Simulation summary

Q: What does r2SCAN+rVV10 give for a (11-20)-oriented surface of trigonal RbKZn2P2 in P-3m1 (4.0 Å thick layer)?
A: The CBM depth below vacuum is 1.47 eV.

Task: estimate the SG4 result for a two-dimensional (2D) nanosheet of monoclinic RhSeI in P2_1/m (2 monolayers).
Answer: E_vac − E_VBM 4.91 eV

Task: estimate the r2SCAN+SOC result for a neutral titanium-site vacancy in tetragonal TiTaSb in I4/mmm (supercell size: 30 atoms, reference: pure elements) (remark: doubtful: it includes the strain energy of another functional's geometry).
Answer: ΔE_f 1.32 eV

Q: What does DFT-LDA give for orthorhombic Ca2Pd5PtAl4 in Cmmm?
A: The average volume per atom is 17.0 Å3/atom.

Task: estimate the r2SCAN meta-GGA result for trigonal LaTiNi2Ge2 in P-3m1.
Answer: DOS within ~0.2 eV of E_F 0.592 states/eV per atom

Task: estimate the HSE06 hybrid DFT result for a neutral gold-site vacancy (next to 10 Au) in triclinic BaAu11Zn in P-1 (26 atoms per supercell).
Answer: DOS within ~0.4 eV of E_F 0.237 states/eV per atom

Q: What does SCAN+rVV10 give for cubic Fr2AgTlI6 in Fm-3m?
A: The DOS within ~0.4 eV of E_F is 0.417 states/eV per atom.

Q: What does HISS give for Re substituting for Ta in GdTaO4 in P2/c (1 in 4)?
A: The calculated energy separation between the highest filled and lowest empty states is 3.099 eV, the net spin magnetization integrated over the cell is 30 μB and the maximum local spin moment is 6.947 μB.